Computed values

amorphous indium-zinc oxide (1:1 In:Zn), Zn atom (bonded to 4 O; 3.01 Å from the defect) at interstitial H (charge +1; as a hydroxyl; nearest metals Zn at 2.5 Å, Zn at 2.6 Å, Zn at 2.6 Å, Zn at 2.7 Å and Zn at 2.7 Å) / LAK on r2SCAN geometries (remark: such values missed their lab check; a learned potential made the glass; the structure isn't a minimum in HSE06; includes a lasting rearrangement of the glass) / quadrupole coupling C_Q of ⁶⁷Zn: 11.1 MHz
InGaZnO4 (amorphous), Zn atom (bonded to 4 O; 3.21 Å from the defect) at an O vacancy holding one H (charge -1; as H on metal; the missing O was bonded to 1 Ga and 2 Zn; nearest metals Ga at 1.7 Å, Zn at 1.9 Å, Zn at 2.1 Å, Ga at 3.2 Å and Ga at 3.6 Å) / LAK on r2SCAN geometries (remark: such values missed their lab check; a learned potential made the glass; it may ionize in a larger cell; metals trap two of the electrons, and in HSE06 such forms are almost never as stable as charge +1) / quadrupole coupling C_Q of ⁶⁷Zn: -18.6 MHz
amorphous In-Ga-Zn oxide (In:Ga:Zn = 5:1:6), Zn atom (bonded to 4 O; 3.33 Å from the defect) at an O vacancy holding two H (charge +2; as one H on metal and a hydroxyl; the missing O was bonded to 1 In, 1 Ga and 1 Zn; nearest metals Zn at 1.7 Å, Ga at 2.0 Å, In at 2.8 Å, Zn at 3.3 Å and Zn at 3.3 Å) / LAK on r2SCAN geometries (remark: such values missed their lab check; a learned potential made the glass) / quadrupole coupling C_Q of ⁶⁷Zn: 23.9 MHz
amorphous phase of In-Ga-Zn-O with 1:3:6 cation stoichiometry, Zn atom (neighbours O at 1.82, 1.89 and 1.97 Å; nearest metal Ga at 2.81 Å; 2.3 Å from the defect) at an O vacancy (charge +2; the missing O was bonded to 4 Zn; nearest metals Zn at 2.2 Å, Zn at 2.3 Å, Zn at 2.5 Å, Zn at 2.6 Å and Zn at 2.7 Å) / r²SCAN (remark: such values missed their lab check; a learned potential made the glass) / quadrupole coupling C_Q of ⁶⁷Zn: 51.8 MHz / field-gradient asymmetry η: 0.60
amorphous phase of In-Ga-Zn-O with 5:1:3 cation stoichiometry, Zn atom (bonded to 5 O; to 4 O without the defect; 3.89 Å from the defect) at interstitial H (charge -1; as a hydroxyl; nearest metals Zn at 2.4 Å, Zn at 2.5 Å, In at 2.5 Å, In at 2.9 Å and In at 3.3 Å) / HSE06 on r2SCAN geometries (remark: such values missed their lab check; a learned potential made the glass; it may ionize in a larger cell; metals trap two of the electrons, and in HSE06 such forms are almost never as stable as charge +1; includes a lasting rearrangement of the glass; the sign means little, as η is near 1) / quadrupole coupling C_Q of ⁶⁷Zn: -20.2 MHz
amorphous indium-zinc oxide (1:3 In:Zn), Zn atom (bonded to 5 O; to 4 O without the defect; 3.38 Å from the defect) at an O vacancy (charge +2; the missing O was bonded to 1 In and 3 Zn; nearest metals Zn at 2.0 Å, Zn at 2.3 Å, In at 2.6 Å, Zn at 2.7 Å and Zn at 3.3 Å) / LAK on r2SCAN geometries (remark: such values missed their lab check; a learned potential made the glass) / quadrupole coupling C_Q of ⁶⁷Zn: 19.4 MHz
amorphous Ga-Zn oxide (Ga:Zn = 1:2), Zn atom (bonded to 4 O at 1.88 to 2.01 Å), defect-free, quenched sample 1 / LAK on r2SCAN geometries (remark: such values missed their lab check; a learned potential made the glass) / quadrupole coupling C_Q of ⁶⁷Zn: -21.5 MHz
amorphous phase of In-Ga-Zn-O with 1:1:2 cation stoichiometry, Zn atom (neighbours O at 1.95, 2.00 and 2.03 Å; H at 1.69 Å; nearest metal In at 2.85 Å; 1.69 Å from the defect) at interstitial H (charge -1; as H on metal; nearest metals Zn at 1.7 Å, In at 1.9 Å, Ga at 2.9 Å, Zn at 3.4 Å and Zn at 3.5 Å) / LAK on r2SCAN geometries (remark: such values missed their lab check; a learned potential made the glass; usually not the lowest form at this charge) / quadrupole coupling C_Q of ⁶⁷Zn: 21.9 MHz / field-gradient asymmetry η: 0.48